At the LAK on r²SCAN geometries level, BN in the cubic F-43m structure with 3.12% of the N atoms replaced by Si (2.7×10²¹ cm⁻³) (periodic array of neutral dopants, at the undoped r2SCAN lattice, site symmetry 3m, no spin-orbit coupling) (remark: not checked against measurements; another form is close in energy, and other methods may prefer it) shows a calculated mean energy of the lowest minority-spin Si p level in the gap (above the valence band edge) of 1.93 eV, a calculated bottom of the lowest minority-spin Si p level in the gap (above the valence band edge) of 1.70 eV, a calculated top of the lowest minority-spin Si p level in the gap (above the valence band edge) of 2.17 eV, a filling of the lowest minority-spin Si p level in the gap of 100 % and a share on Si of the lowest minority-spin Si p level in the gap of 27 %.